DFT results

According to harmonic transition-state theory on RPBE//rev-vdW-DF2, the reaction Ru(EtCp)(dmpd)* → Ru(cyclo[C(CH2CH3)CCHCHCH])(dmpd)* + H* on Ru(10-15) precovered with 5.9 NH per nm² (1.69 nm² cell, dmpd: 2,4-dimethylpentadienyl) (remark: the layer rearranges into a higher form than its reference, and a lower one may exist; the search may have missed a lower arrangement of the layer; may be too fast, as any rise to the separated fragments isn't counted) has a log10 of the reactive sticking coefficient at 300 °C, neglecting site blocking by the layer of -25.7.
At the harmonic transition-state theory on RPBE//rev-vdW-DF2 level, the reaction H2O* → OH* + H* on Ir(111) precovered with 1.9 hfac per nm² (1.61 nm² cell, hfac: hexafluoroacetylacetonate) (remark: the layer rearranges into a higher form than its reference, and a lower one may exist; any barrier to entering the layer is left out) shows a log10 of the reactive sticking coefficient at 300 °C, neglecting site blocking by the layer of -12.8.
At the harmonic transition-state theory on optB88-vdW//rev-vdW-DF2 level, the reaction MoOCl3* → MoCl3* + O* on Mo(110) precovered with 10.7 O per nm² (1.12 nm² cell) (remark: the same calculation in rev-vdW-DF2 missed its lab check on clean surfaces' barriers; the layer has a lower arrangement that the search missed; the barrier may be far too high, as the path may not begin at the reactant's lowest pose; the layer rearranges into a higher form than its reference, and a lower one may exist; only an estimate, as no saddle converged; may be too fast, as any rise to the separated fragments isn't counted) shows a log10 of the reactive sticking coefficient at 300 °C, neglecting site blocking by the layer of 0.0.
According to harmonic transition-state theory on RPBE//rev-vdW-DF2, the decomposition of surface-bound RhCl(PF3)2 to surface-bound Rh(PF3)2 and Cl on Rh(111) with 11.4 coadsorbed Al atoms per nm² (cell cross-section 1.57 nm^2) (remark: the surface itself rearranges; counts from the reactant's rearranged layer; the top may be too high, as its layer is in a higher form than the reactant's; the search may have missed a lower arrangement of the layer; may be too fast, as any rise to the separated fragments isn't counted) has a log10 of the reactive uptake coefficient per gas-surface collision at T = 300 °C of 0.0.